First-principles data

Compound, Space group, System, Functional, Remark, Result
carbon, "Fd-3m, No. 227", "substitutional cobalt dopant (CoC), charge 0, spin 1/2, about C2v symmetry, nucleus: C with 4 C at 1.52 to 1.56 Å, 2.48 Å from the atom with the most spin, mean of 4 alike", HSE06, -, isotropic ¹³C hyperfine coupling constant -7.87 MHz; axial component b of the carbon-13 hyperfine tensor (A∥ = a + 2b) 0.58 MHz; spin density integrated over the atom's Voronoi cell -0.003 electrons; l = 0 projected spin population in the atom's PAW sphere -0.001 electrons; atomic p spin population ρp (PAW sphere) -0.005 electrons
3C-carborundum, -, "substitutional gold on the silicon site (AuSi), 3C polytype, charge -2, spin 1/2, about Cs symmetry, nucleus: C with 3 Si at 1.82 to 1.84 Å and 1 Au at 2.14 Å, with the most spin", r2SCAN on HSE06 geometries, in a test radical the isotropic part was over 25% off the all-electron value, isotropic ¹³C hyperfine coupling constant 53.1 MHz; axial component b of the carbon-13 hyperfine tensor (A∥ = a + 2b) 29.6 MHz